Calculations on KTlIn2Se4 in P4/mcc, tetragonal with r²SCAN+rVV10 yield a shear modulus of 17 GPa and a Young's modulus of 42 GPa.
With r2SCAN meta-GGA, we obtain for SrO in P6_3/mmc, hexagonal a hole self-trapping energy of 0.42 eV and a depth of the self-trapped hole's level of 1.22 eV.
Calculations on Zr9GeTe15 in P3m1 with r2SCAN meta-GGA yield a volume of 30.8 Å³ per atom.
Calculations on K3AgSe in Pnma, orthorhombic with r²SCAN+rVV10 yield an energy of formation of -0.59 eV per atom.
With r2SCAN meta-GGA, we obtain for LaAgZn6Al4Ta4O24 in P23, cubic a net moment of 0.00 μB per atom.
With DFT (PBEsol), we obtain for the Hf2Sb(110) surface in I4/mmm, tetragonal a work function of 3.93 eV.
With r2SCAN meta-GGA, we obtain for Sc3Zr6C8 in P1, triclinic a net moment of 0.05 μB per atom.
Calculations on HgCd2F6 in Immm, orthorhombic with r²SCAN+rVV10 yield a bulk modulus of 115 GPa.
With r2SCAN meta-GGA, we obtain for Co2NiPt3 in P-3m1, trigonal an energy of formation of -0.09 eV per atom.
Calculations on the (101) surface of chalcopyrite LiGaTe2 in I-42d with r2SCAN meta-GGA yield a surface energy of 0.36 J/m².
Calculations on the (111) surface of LuPtPb in F-43m with RPBE yield an adsorption energy of C by RPBE of 3.48 eV, an adsorption energy of CH3 by RPBE of 0.45 eV and an adsorption energy of C less that of CH3 by RPBE of 3.03 eV.
Calculations on Ca7SnNb8F48 in Cm, monoclinic with r2SCAN meta-GGA (remark: the magnetic order is undecided) yield a net moment of 0.12 μB per atom.